r²SCAN run on orthorhombic Au₂RbCsF₈ [Imm2] (remark: doubtful: the cell and its end members may not have kept one structure) finished: ΔH_mix relative to CsAuF₄ (Immm) and RbAuF₄ (Immm) = 3.511 meV atom⁻¹